compound; symmetry; method; result
CaPdIn; P-62m; r²SCAN; "In quadrupolar coupling constant CQ (absolute value) 37.7 MHz; highest zero-field quadrupole resonance frequency of the In nuclei 6.26 MHz"
monoclinic K3Ca2NpSe6; C2/m, monoclinic; r²SCAN+rVV10; V/N 29.1 Å3/atom